DFT results

amorphous ternary oxide containing indium and gallium in a mole ratio of 1 to 5, O atom (bonded to 2 In and 1 Ga; 2.67 Å from the defect) at an O vacancy holding two H (charge 0; as two H on metals; the missing O was bonded to 1 In and 2 Ga; nearest metals Ga at 1.6 Å, Ga at 2.1 Å, In at 2.4 Å, Ga at 3.2 Å and Ga at 3.6 Å) / DFT (r2SCAN) (remark: not checked against measurements; a learned potential made the glass; with the core hole its sign may differ) / initial-state chemical shift of the O 1s binding energy from its mean in the defect-free film -0.48 eV / initial-state ΔBE(O 1s) vs. the same atom without the defect -0.04 eV
In2O3 with an amorphous structure, O atom (bonded to 4 In; 3.62 Å from the defect) at interstitial H (charge -1; as a hydroxyl; nearest metals In at 2.6 Å, In at 2.7 Å, In at 2.8 Å, In at 2.8 Å and In at 2.9 Å) / DFT (r2SCAN) (remark: not checked against measurements; a learned potential made the glass; metals trap two of the electrons, and in HSE06 such forms are almost never as stable as charge +1; includes a lasting rearrangement of the glass; without the cell's charged background, about 0.2 eV higher per unit of positive charge; with the core hole its sign may differ) / initial-state chemical shift of the O 1s binding energy from its mean in the defect-free film -0.12 eV / initial-state ΔBE(O 1s) vs. the same atom without the defect 0.00 eV